Computed values

RPBE//r²SCAN+rVV10 gives the reaction Zr* + 4 F* + 4 H2(g) → Zr vacancy + ZrH4(g) + 4 HF(g) at a top Zr atom (originally bonded to already come out onto the surface, 6.4 Å from its site, and has 6 F) on fluorinated (-111)-oriented slab of monoclinic ZrO$_{2}$ with 18.0 × 10¹⁴ fluorine atoms per cm² (on a reconstructed surface, cell area 1.33 nm²) (remark: r2SCAN+rVV10 missed its lab check on which materials etch; the surface has many rebuilt forms, and lower ones may exist; the surface is metastable, as it has a lower form) an overall reaction energy, normalised to the number of atoms removed of 10.02 eV.
r²SCAN+rVV10 predicts that the reaction Ni* + 2 Cl* + pyridine(g) → NiCl2(py)(g) (py = pyridine) at the added Ni atom (originally bonded to 4 Cl) on NiCl$_{2}$(10-14) + 1 NiCl$_{2}$ unit (1.44 nm^2 surface supercell) (remark: not checked against measurements) has an overall reaction energy, normalised to the number of atoms removed of 0.00 eV.
HSE06-D3(BJ)//r²SCAN+rVV10 gives the etch reaction 1/2 In2O3(s) + 3 HCl(g) + NH3(g) → InCl3(NH3)(g) + 1.5 H2O(g) of bulk crystalline In$_{2}$O$_{3}$ (Ia-3) (remark: only r2SCAN+rVV10 has a lab check's verdict; the last uptake includes an O atom's return to its site) an overall reaction energy, normalised to the number of atoms removed of -1.60 eV.
ωB97M-V//r²SCAN+rVV10 predicts that the reaction Al* + 3 F* + 2 PMe3(g) → Al vacancy + AlF3(PMe3)2(g) at a top Al atom (originally bonded to 3 O and 3 F) on fluorinated α-Al$_{2}$O$_{3}$ (0001) surface with an F coverage of 15.3 nm⁻² (1.37 nm^2 surface supercell) (remark: not checked against measurements) has an overall reaction energy, normalised to the number of atoms removed of 2.55 eV.